r2SCAN predicts that tetragonal Mo3GeSi5 (P-4m2) has a bulk elastic modulus of 211 GPa.
r²SCAN+U predicts that triclinic Cr4O7 (P-1) has a bulk elastic modulus of 216 GPa.